tetragonal In$_3$Ir (P4$_2$/mnm, no. 136), point defect Ag$_{In}$ (8-fold site), 1 out of 24; GGA-PBEsol; ΔE$_{sub}$: 0.12 eV
double perovskite GeLa$_2$MgO$_6$, point defect Nb$_{La}$, 1 out of 8; SevenNet-0 (machine-learned potential); ΔE$_{sub}$: 5.49 eV
orthorhombic AlPt$_4$Sc$_2$Si (Amm2, no. 38), point defect Zn$_{Pt}$ (next to 2 Al, 4 Pt, 4 Sc and 1 Si), 1 out of 24; HSE; ΔE$_{sub}$: 1.50 eV
Sr2CoNbO6 (Fm-3m), Cl substituting for O, 1 in 24; r²SCAN; ΔE$_{sub}$: 3.72 eV